First-principles data

At the r2SCAN+rVV10 level, the reaction O-H* + GeMe4 → O-GeMe3* + CH4 (first ligand exchange) on hydroxylated α-Al2O3(0001) slab carrying 15.3 bridging OH groups per square nanometre (computational cell spanning 1.37 nm^2) (remark: charges from the smooth valence density) shows a Bader charge of the reacting H atom at the transition state of 0.65 e, a Bader charge of the reacting Ge atom at the transition state of 1.71 e and a Bader charge of the reacting C atom at the transition state of -0.35 e.
At the r2SCAN+rVV10 level, the etch step *OH + *OH → *O + H2O(g) (H2O forming from OH and a neighbouring OH; once the site has reacted with 2 HF) on bare IrO2(110) (1.20 nm² cell) shows a Bader charge of the reacting H atom at the transition state of 0.62 e.
At the r2SCAN+rVV10 level, the reaction O-H* + Ta(NMe2)5 → O-Ta(NMe2)4* + HNMe2 (first ligand exchange) on hydroxylated wurtzite-structure ZnO(10-10) slab with 3.0 on-top OH, 3.0 bridging OH and 3.0 H2O per nm² (1.34 nm² simulation cell) (remark: crowded by its periodic images) shows a Bader charge of the reacting H atom at the transition state of 0.57 e, a Bader charge of the reacting Ta atom at the transition state of 2.74 e and a Bader charge of the reacting N atom at the transition state of -1.21 e.
At the r2SCAN+rVV10 level, the reaction O-H* + Fe(iPr-amd)2 → O-Fe(iPr-amd)* + HiPr-amd (first ligand exchange; iPr-amd = N,N'-diisopropylacetamidinato) on monoclinic HfO2(-111) with hydroxyl coverages of 2.3 OH/nm² (terminal) and 2.3 OH/nm² (bridging) (1.31 nm² simulation cell) (remark: crowded by its periodic images) shows a Bader charge of the reacting H atom at the transition state of 0.56 e and a Bader charge of the reacting Fe atom at the transition state of 1.36 e.